Simulation summary

hydrogen interstitial in low-density a-InGaZnO₄ with a density of 4.75 g cm⁻³, sample-averaged, E_F = CBM, ½H₂ reference / r²SCAN (remark: a learned potential made the glass; the activation energy is too high, to judge by measurements) / combined formation (lowest) and long-range migration energy, E_f + E_b, in the +1 charge state 0.28 eV